Calculated properties

With DFT-r2SCAN, we obtain for A-type Dy2O3 a calculated density of 9.19 g cm⁻³ and a formation energy with respect to competing phases of 46 meV atom⁻¹. In the lab, Dy2O3 (cubic, Ia-3) shows a density of 8.12 g/cm³.

Calculations on C2CdO6Rb2 (R-3m) with DFT-r2SCAN yield a calculated density of 4.26 g cm⁻³, a formation energy with respect to competing phases of 9 meV atom⁻¹ and a cohesive energy of 4.87 eV atom⁻¹.

With r²SCAN+U, we obtain for BaCaO4V (P4/nmm) a volume per atom of 14 Å³/atom.

With DFT-PBE, we obtain for Br4SbTl (P2/c) a formation energy of -0.7 eV atom⁻¹.

With DFT-PBEsol, we obtain for Au5Te4Tl4 (P-1) a total magnetic moment per atom of 0.0 μ_B/atom.

With r²SCAN+rVV10, we obtain for Br4Ca (R-3m) a total magnetic moment per atom of 0.0 μ_B/atom.

With DFT-r2SCAN, we obtain for AlBiMg2Se5 (P3m1) a volume per atom of 25 Å³/atom.

With LDA against the same mixture, we obtain for 2H-Br2La (P63/mmc) (compare: mixture) a LDA energy relative to the mixture of competing phases of 82 meV atom⁻¹.